W2Mo2Mn in P4/nmm / r2SCAN / cell volume per atom: 15.2 A^3/atom
cubic Ni3B7O13Br boracite / HSE06 / calculated lowest direct bandgap: 4.56 eV
Lu2CuO4 in I4/mmm / r²SCAN+U / calculated lowest direct bandgap: 1.57 eV
Cr3TeSe2 in Cmcm, (100) surface / r²SCAN+rVV10 / surface energy per unit area: 0.75 J/m²